Computed values

Formula, Space group, Functional, Result
Ge1 In2 Te1, "I-42d, #122", Boltzmann equation in r²SCAN+rVV10, "off-diagonal share of the lattice thermal conductivity at room temperature from r2SCAN Boltzmann transport 1.83 %; max-to-min anisotropy ratio of the phonon thermal conductivity at room temperature from r²SCAN BTE calculations 1.15; lowest directional κ_L at room temperature (r2SCAN, phonon BTE) 4.91 W m⁻¹ K⁻¹; average relative linewidth ⟨Γ/ω⟩ at room temperature from the r2SCAN phonon Boltzmann equation 1.04 %; isotropically averaged lattice contribution to the thermal conductivity at room temperature (vdW-corrected r2SCAN) 5.41 W m⁻¹ K⁻¹"
Ga2 Ge1 O5(001) surface, "I41/amd, #141", DFT (r2SCAN), ionization energy 8.0 eV
Ga1 O3 Sc1, "P63cm, #185", "AMSET without the carriers' screening of phonons (r²SCAN's bands fitted to HSE06's, with spin-orbit coupling)", "electron mobility at 900 K (AMSET) 10 cm² V⁻¹ s⁻¹; AMSET-calculated power factor (PF) at 900 K, maximised over electron concentration 2.5 μW/(cm K²); thermoelectric power from AMSET for 10¹⁹ electrons/cm³ at 900 K -299 μV/K; ZT at optimal n-type doping (T = 900 K, assumed κ_L) 0.18; electron drift mobility along the second-best axis at T = 900 K from AMSET 11 cm² V⁻¹ s⁻¹; polar optical phonon scattering rate of electrons in the pure crystal at 900 K 356.0 per ps"
Sc4GeTe3, Cmmm, DFT (r2SCAN), formation energy from the elements -1.3 eV/atom